DFT results

BaNi2(PO4)2 (R-3, No. 148); DFT-PBE; volumetric mass density: 4.58 g/cm^3; signed distance to the hull of all other phases (positive above): 3 meV atom⁻¹; cohesive energy Ec: 5.33 eV per atom